{"formula": "Al3In3P4As2", "sg": "Cm", "xc": "PBEsol", "conduction-band effective mass [m₀]": 0.15}
{"formula": "AgBP₂S₆", "sg": "C2", "xc": "rVV10", "conduction-band effective mass [m₀]": 0.93}
{"formula": "Bi₂ScSbTe₆", "sg": "Cm", "case": "2D form, 2 monolayers", "xc": "PBE+D3(BJ)", "remark": "doubtful", "conduction-band effective mass [m₀]": 0.18}
{"formula": "GaInO₃", "sg": "R3c", "xc": "LDA", "conduction-band effective mass [m₀]": 0.16}
{"formula": "BiNbLi₂O₆", "sg": "R3̄", "xc": "r2SCAN", "conduction-band effective mass [m₀]": 0.66}
{"formula": "CdAgAsS₃", "sg": "Cc", "xc": "PBEsol", "conduction-band effective mass [m₀]": 0.41}
{"formula": "In4AlGaP3As3", "sg": "Cm", "xc": "r2SCAN", "conduction-band effective mass [m₀]": 0.07}
{"formula": "massicot (PbO)", "case": "2D form, 1 layer thick", "xc": "PBE+D3", "conduction-band effective mass [m₀]": 0.37}
{"formula": "Sb₂STe₂", "sg": "R3m", "xc": "PBE+D3(BJ)", "remark": "doubtful", "conduction-band effective mass [m₀]": 0.14}
{"formula": "InGa2Al2P5", "sg": "Imm2", "xc": "PBEsol", "conduction-band effective mass [m₀]": 0.34}
{"formula": "TiZr₃Hf₄S₁₆", "sg": "P3̄m1", "xc": "r2SCAN+D3(BJ)", "conduction-band effective mass [m₀]": 0.71}
{"formula": "PbGe2Si3C6", "sg": "P31m", "xc": "LAK", "conduction-band effective mass [m₀]": 0.45}
{"formula": "Na8Tl2Cl7FBr2", "sg": "Pm", "xc": "BLYP", "conduction-band effective mass [m₀]": 1.14}
{"formula": "Al₂Li₂Si₃GeO₁₂", "sg": "P1", "xc": "PBE", "conduction-band effective mass [m₀]": 0.52}
{"formula": "Sn₂SSe₃", "sg": "Pm", "case": "2D form, 1 layer thick", "xc": "rev-vdW-DF2", "remark": "doubtful", "conduction-band effective mass [m₀]": 0.33}
{"formula": "RbAgC2N2", "sg": "R-3", "xc": "revPBE", "conduction-band effective mass [m₀]": 1.06}